1. otherwise H-covered Ge(001)-2×1, reaction C2H5* → H* + C2H4(g) (β-hydride elimination; the group's β H atom goes to the Ge atom that bore the alkyl) at the two atoms of one dimer (Ge-C2H5 and Ge-H), 2.56 nm² cell: ωB97M-V//r²SCAN+rVV10 (remark: not checked against measurements; other bonds change too) reaction energy including product desorption 2.80 eV, E_rxn, adsorbed final state, no desorption 2.60 eV, ΔE_des of the gaseous product 0.20 eV
2. amorphous InGaZnO4, O atom (bonded to 1 Ga and 2 Zn; 2.99 Å from the defect) at an O vacancy with one H 2.1 Å away (charge -1; as H on metal; the missing O was bonded to 1 Ga and 2 Zn; the metals nearest to the vacant site are Zn at 1.4 Å, Ga at 1.6 Å, Zn at 2.8 Å, Zn at 3.4 Å and Zn at 3.6 Å): LAK on r²SCAN geometries (remark: such values missed their lab check; a learned potential made the glass; metals trap two of the electrons, and in HSE06 such forms are almost never as stable as charge +1) electric quadrupole coupling constant C_Q of the O-17 nucleus 3.92 MHz
3. gallium dangling bond back-bonded to three nitrogen atoms near the interface of SiO2 on polar GaN faces, 0.7 Å into the GaN from interface 1, the Ga face, (0001), of GaN against SiO2, total charge 0, reaction: Ga• + NH3 → Ga-NH2 + H: HSE06 hybrid DFT (remark: one path at one site in one model; the dangling bond's spin starts on another atom; the released atom ends up bonded, not free; only one step of a longer route, starting from an intermediate; not checked against measurements) Ea,fwd 1.53 eV, reverse activation energy 0.28 eV, total-energy change from initial to final state 1.24 eV
4. substitutional niobium on an tantalum site in a-Ru37Ta37N26, mean over sites: r2SCAN meta-GGA (remark: not checked against measurements; a learned potential made the glass; only 2 sites gave a value) substitutional defect formation energy (bulk Nb and bulk Ta reservoirs) 0.05 eV